Computed values

Formula	Symmetry	Method	Result
Mg3Pt2Zn4	P-3m1, #164	DFT-r2SCAN	plasma energy ħω_p 6.73 eV; root-mean-square Fermi velocity 10.4 ×10⁵ m/s; ρ0λ product 11.7 ×10⁻¹⁶ Ω m²; lowest free-carrier plasma energy 5.55 eV; plasma frequency along the direction where it is highest 7.24 eV; ρλ product along the best axis 10.1 ×10⁻¹⁶ Ω m²
Ni2Pd6Ti	C2/m, #12	DFT-r2SCAN	plasma energy ħω_p 3.44 eV; root-mean-square Fermi velocity 2.77 ×10⁵ m/s; ρ0λ product 14.1 ×10⁻¹⁶ Ω m²; lowest free-carrier plasma energy 3.12 eV; plasma frequency along the direction where it is highest 3.84 eV; ρλ product along the best axis 12.3 ×10⁻¹⁶ Ω m²
Al3BaPd	Cmcm, #63	DFT-r2SCAN	plasma energy ħω_p 3.60 eV; root-mean-square Fermi velocity 5.41 ×10⁵ m/s; ρ0λ product 23.0 ×10⁻¹⁶ Ω m²; lowest free-carrier plasma energy 3.35 eV; plasma frequency along the direction where it is highest 3.74 eV; ρλ product along the best axis 20.6 ×10⁻¹⁶ Ω m²
Mn2NPd	R-3m, #166	DFT-r2SCAN	plasma energy ħω_p 2.60 eV; root-mean-square Fermi velocity 3.46 ×10⁵ m/s; ρ0λ product 28.1 ×10⁻¹⁶ Ω m²; lowest free-carrier plasma energy 2.16 eV; plasma frequency along the direction where it is highest 2.80 eV; ρλ product along the best axis 25.5 ×10⁻¹⁶ Ω m²
Rh2Ti3Zn	P-3m1, #164	DFT-r2SCAN	plasma energy ħω_p 4.19 eV; root-mean-square Fermi velocity 3.66 ×10⁵ m/s; ρ0λ product 10.7 ×10⁻¹⁶ Ω m²; lowest free-carrier plasma energy 3.77 eV; plasma frequency along the direction where it is highest 4.38 eV; ρλ product along the best axis 10.1 ×10⁻¹⁶ Ω m²
Hf2RhZn	P4/mmm, #123	DFT-r2SCAN	plasma energy ħω_p 4.46 eV; root-mean-square Fermi velocity 5.09 ×10⁵ m/s; ρ0λ product 12.9 ×10⁻¹⁶ Ω m²; lowest free-carrier plasma energy 4.07 eV; plasma frequency along the direction where it is highest 4.65 eV; ρλ product along the best axis 12.4 ×10⁻¹⁶ Ω m²
CoMn3Nb2	P63/mmc, #194	DFT-r2SCAN	plasma energy ħω_p 2.04 eV; root-mean-square Fermi velocity 1.72 ×10⁵ m/s; ρ0λ product 22.6 ×10⁻¹⁶ Ω m²; lowest free-carrier plasma energy 1.86 eV; plasma frequency along the direction where it is highest 2.36 eV; ρλ product along the best axis 19.3 ×10⁻¹⁶ Ω m²
K3Pu2S6Zr	C2/m, #12	r²SCAN+rVV10	plasma energy ħω_p 0.68 eV; root-mean-square Fermi velocity 1.20 ×10⁵ m/s; ρ0λ product 152 ×10⁻¹⁶ Ω m²; lowest free-carrier plasma energy 0.40 eV; plasma frequency along the direction where it is highest 0.80 eV; ρλ product along the best axis 107 ×10⁻¹⁶ Ω m²
BMgRh3	Amm2, #38	DFT-r2SCAN	plasma energy ħω_p 5.19 eV; root-mean-square Fermi velocity 4.41 ×10⁵ m/s; ρ0λ product 8.73 ×10⁻¹⁶ Ω m²; lowest free-carrier plasma energy 4.50 eV; plasma frequency along the direction where it is highest 6.12 eV; ρλ product along the best axis 5.96 ×10⁻¹⁶ Ω m²
HfZrGe2	Pmc21	DFT-r2SCAN	plasma energy ħω_p 2.40 eV; root-mean-square Fermi velocity 5.00 ×10⁵ m/s; ρ0λ product 44.8 ×10⁻¹⁶ Ω m²; lowest free-carrier plasma energy 2.34 eV; plasma frequency along the direction where it is highest 2.46 eV; ρλ product along the best axis 43.6 ×10⁻¹⁶ Ω m²
AsF6Hg2	C2/m, #12	r²SCAN+rVV10	plasma energy ħω_p 3.45 eV; root-mean-square Fermi velocity 12.7 ×10⁵ m/s; ρ0λ product 52.4 ×10⁻¹⁶ Ω m²; lowest free-carrier plasma energy 0.21 eV; plasma frequency along the direction where it is highest 5.96 eV; ρλ product along the best axis 17.5 ×10⁻¹⁶ Ω m²
NiPt2Zr	I4/mmm, #139	DFT-r2SCAN	plasma energy ħω_p 4.12 eV; root-mean-square Fermi velocity 4.69 ×10⁵ m/s; ρ0λ product 15.2 ×10⁻¹⁶ Ω m²; lowest free-carrier plasma energy 4.11 eV; plasma frequency along the direction where it is highest 4.12 eV; ρλ product along the best axis 15.0 ×10⁻¹⁶ Ω m²
Ca4IrSb	C2/c, #15	DFT-r2SCAN	plasma energy ħω_p 1.78 eV; root-mean-square Fermi velocity 3.12 ×10⁵ m/s; ρ0λ product 51.0 ×10⁻¹⁶ Ω m²; lowest free-carrier plasma energy 1.40 eV; plasma frequency along the direction where it is highest 2.05 eV; ρλ product along the best axis 37.4 ×10⁻¹⁶ Ω m²
Ga7Y3Zn2	Cmmm, #65	DFT-r2SCAN	plasma energy ħω_p 4.77 eV; root-mean-square Fermi velocity 6.68 ×10⁵ m/s; ρ0λ product 15.3 ×10⁻¹⁶ Ω m²; lowest free-carrier plasma energy 3.37 eV; plasma frequency along the direction where it is highest 5.47 eV; ρλ product along the best axis 12.4 ×10⁻¹⁶ Ω m²
CeK3Se8U3	R-3m, #166	r²SCAN+rVV10	plasma energy ħω_p 0.86 eV; root-mean-square Fermi velocity 1.75 ×10⁵ m/s; ρ0λ product 121 ×10⁻¹⁶ Ω m²; lowest free-carrier plasma energy 0.04 eV; plasma frequency along the direction where it is highest 1.05 eV; ρλ product along the best axis 80.7 ×10⁻¹⁶ Ω m²
Y3Rh9Si2Bi3	P-62m	DFT-r2SCAN	plasma energy ħω_p 3.40 eV; root-mean-square Fermi velocity 4.35 ×10⁵ m/s; ρ0λ product 23.1 ×10⁻¹⁶ Ω m²; lowest free-carrier plasma energy 1.38 eV; plasma frequency along the direction where it is highest 5.56 eV; ρλ product along the best axis 9.34 ×10⁻¹⁶ Ω m²
Yb3Ni	Pnma	DFT-r2SCAN	plasma energy ħω_p 1.61 eV; root-mean-square Fermi velocity 1.79 ×10⁵ m/s; ρ0λ product 36.6 ×10⁻¹⁶ Ω m²; lowest free-carrier plasma energy 1.32 eV; plasma frequency along the direction where it is highest 1.84 eV; ρλ product along the best axis 29.9 ×10⁻¹⁶ Ω m²
Rh6In2N	Fm-3m	DFT-r2SCAN	plasma energy ħω_p 3.95 eV; root-mean-square Fermi velocity 3.46 ×10⁵ m/s; ρ0λ product 11.4 ×10⁻¹⁶ Ω m²
Ag3CaMg2	P4/mmm, #123	DFT-r2SCAN	plasma energy ħω_p 6.52 eV; root-mean-square Fermi velocity 9.22 ×10⁵ m/s; ρ0λ product 11.5 ×10⁻¹⁶ Ω m²; lowest free-carrier plasma energy 5.55 eV; plasma frequency along the direction where it is highest 6.95 eV; ρλ product along the best axis 10.7 ×10⁻¹⁶ Ω m²
Ba2Ga5Zn	Cmcm, #63	DFT-r2SCAN	plasma energy ħω_p 2.34 eV; root-mean-square Fermi velocity 4.45 ×10⁵ m/s; ρ0λ product 42.5 ×10⁻¹⁶ Ω m²; lowest free-carrier plasma energy 1.57 eV; plasma frequency along the direction where it is highest 3.14 eV; ρλ product along the best axis 24.9 ×10⁻¹⁶ Ω m²
InS6Ta2	P-3m1, #164	DFT-r2SCAN	plasma energy ħω_p 1.43 eV; root-mean-square Fermi velocity 2.52 ×10⁵ m/s; ρ0λ product 68.5 ×10⁻¹⁶ Ω m²; lowest free-carrier plasma energy 1.21 eV; plasma frequency along the direction where it is highest 1.53 eV; ρλ product along the best axis 60.1 ×10⁻¹⁶ Ω m²
Zr5Ge2Si2	Cmce	DFT-r2SCAN	plasma energy ħω_p 2.60 eV; root-mean-square Fermi velocity 2.82 ×10⁵ m/s; ρ0λ product 21.9 ×10⁻¹⁶ Ω m²; lowest free-carrier plasma energy 2.26 eV; plasma frequency along the direction where it is highest 2.88 eV; ρλ product along the best axis 17.6 ×10⁻¹⁶ Ω m²
full-Heusler MnRh2Sb	Fm-3m, #225	DFT-r2SCAN	plasma energy ħω_p 5.50 eV; root-mean-square Fermi velocity 5.63 ×10⁵ m/s; ρ0λ product 11.1 ×10⁻¹⁶ Ω m²; degree of transport spin polarisation 77 %
Ba3Bi3Ge2	C2/m, #12	r²SCAN+rVV10	plasma energy ħω_p 2.81 eV; root-mean-square Fermi velocity 5.02 ×10⁵ m/s; ρ0λ product 34.0 ×10⁻¹⁶ Ω m²; lowest free-carrier plasma energy 2.54 eV; plasma frequency along the direction where it is highest 3.10 eV; ρλ product along the best axis 32.6 ×10⁻¹⁶ Ω m²